Calculated properties

Calculations on the (101) surface of tetragonal Ru₃Nb₂Ti (P4/mmm) (thickness t = 11.6 Å) with DFT-PBEsol yield an E_surf of 2.73 J m⁻².